{"compound": "a parallel bilayer of Sb2Te3 midway between AbCaB CaBcA and AbCaB AbCaB stacking", "system": "sites lettered from the bottom, anions in capitals", "method": "DFT-LDA", "remark": "not checked against measurements", "energy relative to AbCaB CaBcA stacking [meV per unit cell]": 82.49, "interlayer spacing between the facing atomic planes [Å]": 2.908}